Computed values

ωB97X-D3(BJ) run on protolytic elimination of HCl from Ni(NH2)Cl + NH3 to form Ni(NH2)2 in the gas phase finished: r(Ni–N) for the bond formed in the first product = 1.79 Å, Mayer bond order of the first product's new nickel–nitrogen bond = 1.01, charge on Ni in the first product from Hirshfeld population analysis = 0.41 e, length of the newly formed H–Cl bond in the second product = 1.28 Å, Mayer bond order between the newly bonded H and Cl atoms in the second product = 0.99